Fe1 K1 O6 Y2 [#148] by HSE => theoretical energy band gap 2.7 eV
Ba3As2Bi [P-62m] by PET-OMAD-S+D3(BJ) (machine-learned potential) (remark: without LO-TO splitting) => ω_max(Γ) 193 cm-1
Ca4 Li2 N1 P1 Se2 [#139] by vdW-DF => reciprocal of the direction-averaged inverse hole effective mass 0.407 m_0, highest zone-center phonon frequency of the computed cell 670.8 cm-1
Cs1 H3 Mg1 [#166] by PET-OMAD-S+D3(BJ) (machine-learned potential) => mean atomic volume 15 A^3/atom